HSE predicts that monoclinic Tl3Er2YS6 (C2/m, #12) (remark: 4f levels left out) has a calculated band gap of 1.96 eV.
r²SCAN predicts that monoclinic Nb4Pd (C2/m, #12) has an energy of formation of -0.09 eV/atom.
r²SCAN gives tetragonal Pd5CuP (P4/mmm, #123) a states at the Fermi level of 0.42 per eV per atom.
r²SCAN gives V3Ni2N (P4132) a states at the Fermi level of 0.94 per eV per atom.
r²SCAN gives rhombohedral ZnInP (R-3m, #166) an elastic constant (C11) of 97.6 GPa, an elastic constant (C12) of 35.1 GPa, an elastic constant (C13) of 18.2 GPa, an elastic constant (C33) of 78.8 GPa, an elastic constant (C44) of 22.3 GPa and an elastic constant (C14) of 1.8 GPa.
r²SCAN+rVV10 predicts that tetragonal RbK2TeF (P4/mmm, #123) has a field gradient Vzz (Rb) of -3.51 ×10²¹ V/m², a field gradient's asymmetry (Rb) of 0.00, a quadrupole coupling size (Rb) of 11.3 MHz, a highest NQR line (Rb) of 5.66 MHz, a field gradient Vzz (K) of -1.85 ×10²¹ V/m² and a field gradient's asymmetry (K) of 0.02.
r²SCAN+rVV10 shifted to the HSE06 gap gives rhombohedral CsTl2TmCl6 (R3, #146) a refractive index at 589 nm (across c) of 1.85 and a refractive index at 589 nm (along c) of 1.82.
r²SCAN+U predicts that triclinic Li5Fe3O2F10 (P1, #1) has a volume of 10.2 Å³/atom.
r²SCAN+rVV10 predicts that monoclinic C5H8N4OS (P2_1/c, #14) has an electrons per atom (filled shells, C 2p) of 2.5, a band centre from the valence band top (filled shells, C 2p) of -5.87 eV, an electrons per atom (filled shells, H 1s) of 0.5, a band centre from the valence band top (filled shells, H 1s) of -7.31 eV, an electrons per atom (filled shells, O 2p) of 4.7 and a band centre from the valence band top (filled shells, O 2p) of -4.10 eV.
r²SCAN predicts that tetragonal VPt4Zn3 (P4/mmm, #123) has a shear modulus of 82.5 GPa, a Young's modulus of 218 GPa, a Poisson ratio of 0.32, a density of 15 g/cm³, a hydrostatic bulk modulus of 200 GPa and a universal anisotropy index of 0.55.
r²SCAN+rVV10 gives tetragonal tribarium diantimonide (I-42d, #122) a nearest neighbours (Ba–Sb) of 3.39 Å.
r²SCAN gives Na3LaTb2S6 (C2/m) (remark: 4f levels left out) a calculated band gap of 2.78 eV.